Simulation summary

GaCuAg$_{2}$F$_{6}$ (C2/m)
functional: r2SCAN
average volume per atom: 13.5 Å³ per atom

GaPd$_{2}$Ta (P4/mmm)
functional: r2SCAN
remark: doubtful
intraband plasma frequency ω$_{p}$ (E ∥ c): 5.456 eV
ρ$_{0λ}$ along c: 12.14 10⁻¹⁶ Ω m²